Calculated properties

Within r²SCAN, FePt₃Zn₂ [P4/mmm] is found to have an on-site magnetic moment m_Fe of 3.41 μB.